- CF₃ on an amorphous Al₂O₃ film surface with [OH] = 7.2 nm⁻², coverage 0.90 per nm², intact: HSE06-D3//r²SCAN+rVV10 (remark: not checked against measurements; one small patch, and a learned potential made the glass; the surface is metastable, as it has a lower form) binding energy to the surface (negative if bound) -0.29 eV
- amorphous InGaZnO_x (In/Ga/Zn molar ratio 4/1/1), mean spectrum of 8 random O atoms, defect-free, quenched sample 7, 1 eV broadening, energy scale calibrated to ZnO's measured peak: r²SCAN with a full core hole (remark: such values missed their lab check; a learned potential made the glass) rising-edge energy at 0.25 Mb in the O K-edge absorption spectrum 531.59 eV, normalized first moment of the O K-edge XAS spectrum over 528–548 eV 538.28 eV, O K-edge XAS peak position (1st of 2 peaks) 533.7 eV, O K-edge absorption peak energy (2nd of 2 peaks) 537.9 eV
- bare bixbyite Y₂O₃(111) surface, reaction Y* + CH3SH(g) → Y(SCH3)* + H* (on O) at a top Y atom (originally bonded to 5 O), 1.94 nm² cell: HSE06-D3(BJ)//r²SCAN+rVV10 (remark: not checked against measurements; a state may be metastable) reaction energy of ligand uptake -2.16 eV
- gaseous Hdmamp, name: 1-dimethylamino-2-methyl-2-propanol: G0W0@ωB97X-D3(BJ)//ωB97X-D3(BJ) (remark: not checked against measurements) binding energy of occupied level 15 counted down from the HOMO, degenerate levels counted once 22.6 eV, binding energy of occupied level 16 counted down from the HOMO, degenerate levels counted once 23.1 eV, binding energy of occupied level 17 counted down from the HOMO, degenerate levels counted once 24.9 eV, binding energy of occupied level 18 counted down from the HOMO, degenerate levels counted once 28.6 eV, binding energy of occupied level 19 counted down from the HOMO, degenerate levels counted once 31.3 eV
- CoAl in Pm3̄m, No. 221, in tension along [100], other stresses relaxed: DFT-r2SCAN (remark: run without spin, though a magnetic state lies lower at the highest stress) smallest Christoffel matrix eigenvalue ρv² over all directions at 22.5% tensile strain 29.0 GPa, smallest Christoffel matrix eigenvalue ρv² over all directions at 25% tensile strain 36.2 GPa
- β-Ga₂O₃ in C2/m, No. 12, point defect Cd_Ga, charge +1, spin 1, on the Ga site with 6 O at a mean 2.00 Å, about Cs symmetry, nucleus: Ga with 4 O at 1.82 to 1.88 Å, 1.88 Å from the atom with the most spin, mean of 2 alike: DFT-HSE06 (remark: the isotropic part lacks core polarization) principal value of A(⁶⁹Ga) closest to zero -28.5 MHz, middle principal value of A(⁶⁹Ga) by magnitude -30.7 MHz, ⁶⁹Ga A-tensor eigenvalue of largest magnitude -30.8 MHz
- GaSb (F-43m) with Y on 3.12% of the Ga sites (5.5×10²⁰ cm⁻³), periodic array of neutral dopants, at the undoped r2SCAN+rVV10 lattice, site symmetry 3m, no spin-orbit coupling: DFT-r2SCAN (remark: not checked against measurements; another form is close in energy, and other methods may prefer it) shift caused by doping in the lowest of the levels split from the top of the valence band 0.043 eV, spectral weight w of the lowest-lying state split from the VB edge 47 %, change in energy with doping of the next-to-lowest level arising from valence band edge splitting 0.100 eV, spectral weight w of the second-lowest-lying state split from the VB edge 43 %
- SiHMe3 adsorbed on a free monolayer of WS2, coverage 0.72 per nm², intact: rev-vdW-DF2//r²SCAN+rVV10 (remark: not checked against measurements) binding energy to the surface (negative if bound) -0.33 eV
- gaseous MgCp(NHtBu), name: (tert-butylamido)(cyclopentadienyl)magnesium: ωB97M-V//ωB97X-D3(BJ) nitrogen 2p content of the orbital vacated by vertical electron removal 83 %, carbon 2p content of the orbital vacated by vertical electron removal 10 %, rms radius of the hole orbital for vertical ionization 1.5 Å
- aqueous conversion of [Y(C3H2O4)(OH)(H2O)4] (pentagonal bipyramidal, singlet, ligand bound by 2 carboxyl O) to [Y(C3H2O4)(OH)(H2O)6] (dodecahedral, singlet, ligand bound by 1 carboxyl O), balanced by liquid water; ligand, in any protonation state: malonate: ωB97M-V/SMD//B3LYP-D4 with no outer waters (remark: not checked against measurements) change in standard Gibbs free energy at 25 °C 23.7 kJ/mol
- ZB GaAs, Ga_As-Hᵢ associate, net spin 0 μB at charge +1 and 1 μB at charge 0: HSE06 + one-dimensional multiphonon theory (remark: the spin is unsure; near or past the s-wave limit, so it only shows fast capture; such values missed their lab check badly, and real capture can be far faster) hole trapping cross-section at 300 K, direct multiphonon mechanism, trap charge 0 before capture 1.9e-13 cm², hole trapping cross-section at 150 K, direct multiphonon mechanism, trap charge 0 before capture 3.4e-13 cm², hole trapping cross-section at 450 K, direct multiphonon mechanism, trap charge 0 before capture 1.3e-13 cm², hole capture coefficient Cp at 300 K by direct multiphonon capture, initial charge state 0 2.8e-06 cm³/s, thermal activation energy of σp near 300 K, hole capture by the defect in charge state 0 -0.02 eV
- excess Ru atom in non-crystalline Y₂O₃, charge +1, Fermi level at mid-gap, mean over cells' lowest sites: DFT-r2SCAN (remark: not checked against measurements; a learned potential made the glass; the glass settled further in some cells) solution energy with bulk ruthenium as the reference state 2.73 eV, formation energy with μ_Ru set to the energy of an isolated Ru atom -3.54 eV
- amorphous InGaZnO_x (In/Ga/Zn molar ratio 5/1/6), Zn atom (bonded to 4 O; to 5 O without the defect; 2.70 Å from the defect) at an O vacancy (charge 0; the missing O was bonded to 1 In and 2 Zn; nearest metals In at 1.3 Å, Zn at 1.7 Å, Zn at 2.7 Å, Zn at 2.8 Å and Zn at 3.2 Å): HSE06 on r²SCAN geometries (remark: such values missed their lab check; a learned potential made the glass; includes a lasting rearrangement of the glass; the sign means little, as η is near 1) ⁶⁷Zn C_Q -22.2 MHz
- the reaction Ni(Me-amd)2(g) + 2/5 (CH3)3CNH2(g) → Ni(s) + 16/5 CH3NHCHCH2(g) + 3/5 N2(g), Me-amd: N,N'-dimethylacetamidinate: ωB97M-V with measured sublimation enthalpies (remark: this method missed its lab check) reaction enthalpy at 298 K 0.56 eV
- amorphous Ga-Zn mixed oxide with a molar Ga-to-Zn ratio of 5:1, H atom (neighbours Ga at 1.58 Å (which has 3 O), Ga at 2.13 Å (4 O); nearest O at 2.35 and 2.74 Å) at an O vacancy holding one H (charge +1; as H on metal; the missing O was bonded to 3 Ga; nearest metals Ga at 1.9 Å, Ga at 2.0 Å, Ga at 2.1 Å, Ga at 3.0 Å and Ga at 3.5 Å): DFT-r2SCAN (remark: such values missed their lab check, which had only other elements; a learned potential made the glass) NQCC C_Q for ²H 0.082 MHz, EFG asymmetry parameter η 0.16
- Sc transport along the coincidence interface of Rh(111) with α-Al₂O₃(0001), Al-terminated, matched at 3:1 surface cells, rotated by 30°, Al2O3 strained by -2.2% and -2.2%: RPBE (remark: the same calculation in r2SCAN missed its lab check; an idealized interface; the cell's two interfaces act on each other across the thin layer) migration barrier of the Sc_Rh–V_Rh complex in the [1̄01] direction 1.82 eV, migration barrier of the Sc_Rh–V_Rh complex in the [12̄1] direction 1.82 eV
- rutile (TiO₂), point defect Ge_Ti: DD-RSH-CAM distance of the Ge atom from the lattice site, charge +2 0.26 Å
- monoclinic HfO₂, F_O-Lu_Hf associate, charge +1, spin 1/2, on the O site with 3 Hf at a mean 2.08 Å, about C1 symmetry, nucleus: Hf with 7 O at 2.04 to 2.24 Å, 2.15 Å from the atom with the most spin: DFT-HSE06 (remark: the isotropic part lacks core polarization) isotropic hyperfine coupling constant of ¹⁷⁷Hf -16.9 MHz, ¹⁷⁷Hf dipolar HFC A_dip (A∥ = A_iso + 2A_dip) -0.74 MHz
- Ni₃Si(100) slab in Pm3̄m, No. 221, L12 structure, 17.3 Å slab, relaxed in the 1×1 cell, cut between atomic planes 1.73 Å apart, with Ni and Si outermost on one side and Ni on the other, on the side cut with Ni and Si outermost, for the Ni atom 1.78 Å below the outermost atom: DFT-r2SCAN (remark: r2SCAN probably overstates the clean faces' magnetism) vertical shift from the bulk lattice site (positive towards the vacuum) 0.03 Å, lateral atomic relaxation from the bulk-truncated position 0.00 Å, partial charge from Bader analysis -0.20 e, minimum Ni-Si distance 2.346 Å, local magnetic moment 0.00 μB
- hydroxylated (001) surface of monoclinic ZrO₂, with bridging OH at 7.5 nm⁻², etch step *Zr + *OH + HF(g) + NH3(g) → *Zr-F + H2O(g) + NH3(g) (HF turning OH into H2O, with NH3 as the proton's relay), 1.07 nm² cell: rev-vdW-DF2//r²SCAN+rVV10 (remark: not checked against measurements; a better way to the gas may need less; the product is barely a minimum) desorption energy E_des of both gas-phase products 1.72 eV
- Rh in Fm3̄m, No. 225, atomic N adsorbate on the (111)-oriented surface, unreconstructed, with the B step (close-packed, with a triangular microfacet), on the vicinal (332) surface with terraces 12.3 Å wide, one N per 8.0 Å of step, with N at the step, bonded to 2 Rh of the step's edge and 1 Rh of the step's foot: DFT-PBEsol (remark: not checked against measurements; on a coarse k-mesh; may be a saddle) energy relative to the most stable step site 0.38 eV
- (B, Y)-codoped w-AlN with B on 8.33% and Y on 8.33% of cation sites, stress-free, one quasi-random Al40B4Y4N48 cell, uniform polarization reversal through the layered hexagonal structure: DFT-r2SCAN spontaneous polarisation along c, taken as half the switched charge 130.9 μC/cm2
- R3m phase of InGaZnO₄ with lanthanum impurities occupying 6.25% of the gallium lattice sites (7.7×10²⁰ per cm³), crystal with Ga and Zn in separate layers, periodic array of neutral dopants, at the undoped r2SCAN lattice, no spin-orbit coupling: LAK on r²SCAN geometries (remark: not checked against measurements) host-band free-carrier count per dopant 0.00
- amorphous In-Zn mixed oxide with a molar In-to-Zn ratio of 2:1, O atom (bonded to 1 In and 3 Zn; 3.90 Å from the defect) at an O vacancy (charge +2; the missing O was bonded to 2 In and 1 Zn; nearest metals In at 2.4 Å, Zn at 2.6 Å, In at 2.8 Å, In at 3.0 Å and In at 3.1 Å): DFT-r2SCAN (remark: such values missed their lab check; a learned potential made the glass) ¹⁷O quadrupolar coupling constant C_Q -3.17 MHz, EFG asymmetry parameter η 0.70